First-principles data

LaAlN2 in #122 / HSE06 hybrid DFT / theoretical E_gap 3.2 eV
LaBe2H7 in #148 / HSE06 hybrid DFT / theoretical E_gap 4.0 eV
KNaS in P4/nmm / HSE06 hybrid DFT / theoretical E_gap 3.5 eV
CuSc3SiS7 in P63 / an optimally tuned hybrid with spin-orbit coupling / theoretical E_gap 2.8 eV